Simulation summary

NbTaW (Imma)
functional: HSE
energy of formation: 0.03 eV per atom